DFT results

monoclinic PrHo3S6 [No. 11], (001) surface plane, terminated by S over HoS, from the bulk band edges by hybrid DFT (HSE06) (remark: 4f levels left out) → ionization energy 5.60 eV